Computed values

## WC-type RuB, indium-for-ruthenium substitution (InRu), 1-in-18 replacement
DFT-LDA results
average DOS within approximately ±0.4 eV of the Fermi level: 0.338 states/eV per atom

## tetragonal Ti₂ZnSn (space group P4/mmm), antimony-for-tin substitution (SbSn), 1-in-8 replacement
SOGGA11 results
average DOS within approximately ±0.4 eV of the Fermi level: 0.860 states/eV per atom

## orthorhombic GaAl₄Se₇ (space group Pmn2₁), neutral aluminum vacancy (VAl) (site 1 of 2), 24 atoms per supercell
r²SCAN+SOC results
remark: doubtful: the average over energy may be far from the value at the Fermi level itself, and can even change the other way
average DOS within approximately ±0.4 eV of the Fermi level: 0.206 states/eV per atom

## orthorhombic ordered Sn₀.₅Si₁.₅GeC (space group Fmm2)
DFT (PBEsol) results
remark: doubtful
average DOS within approximately ±0.4 eV of the Fermi level: 0.229 states/eV per atom